DFT results

| Crystal | System | Functional | Remark | Switching barrier E_b [meV per formula unit] |
|---|---|---|---|---|
| polar orthorhombic (Pca21) ZrO2 with Nb on 6.25% of the cation sites and N on 3.12% of the anion sites | stress-free, one quasi-random Zr30Nb2O62N2 cell, uniform polarization reversal with the polar and spacer layers swapping roles | r²SCAN | not checked against measurements; another path to the same state is lower | 66.4 |